Simulation summary

| Compound | Symmetry | Theory | Result |
|---|---|---|---|
| RhTh3 | Cmcm, no. 63 | DFT (r2SCAN) | formation enthalpy -0.5 eV/atom |
| In2AlTeI3 | P21 | r2SCAN+rVV10 | average volume per atom 38 Å³/atom |